{"compound": "gadolinium gold oxide (Gd3Au5O12)", "space_group": "P-1", "method": "HSE", "theoretical bandgap energy [eV]": 2.9}
{"compound": "Hf2B2N", "space_group": "R-3m", "method": "r²SCAN", "G-modulus [GPa]": 214, "tensile modulus [GPa]": 506}